Computed values

When CdTlF6 [P-1] is calculated with r²SCAN+D3(BJ)+SOC (remark: doubtful: it includes the strain energy of another functional's geometry), the ΔHf is -1.81 eV/atom.